Q: What does DFT (r2SCAN) give for Ti8C3N4 (R-3m)?
A: The formation energy is -1.5 eV/atom.